r²SCAN+rVV10 shifted to the HSE06 gap gives Cs₂PdBr₄Cl₂ (#139) a calculated onset–gap separation (E_onset − E_gap) of 0.79 eV, a direct absorption onset at α = 10 μm⁻¹ of 2.39 eV, a direct absorption coefficient at 589 nm of 0.17 per μm and an ideal solar cell efficiency for a 0.5 μm thick absorber with direct absorption only of 11.2 %. r2SCAN predicts that La₄Pd₁₀In₂₁ (#12) (remark: metallic, and in good metals electrons carry most of the heat) has a Pugh ratio (K/G) of 2.21, a longitudinal sound velocity of 3.99 km/s, a transverse elastic wave velocity vt of 2.12 km/s, a vm of 2.37 km/s, a T_Debye of 252 K and a minimum lattice thermal conductivity of 0.59 W m-1 K-1. r²SCAN+rVV10 gives C₁₀H₂₆O₆P₂Sn (#2) an elastic stiffness C45 of 2.2 GPa, an elastic stiffness C46 of 1.1 GPa and an elastic stiffness C56 of 1.4 GPa. r²SCAN+rVV10 predicts that C₂₀H₂₂Cl₂N₂O₆PdS₂ (#2) has a ΔHf of -0.2 eV atom⁻¹.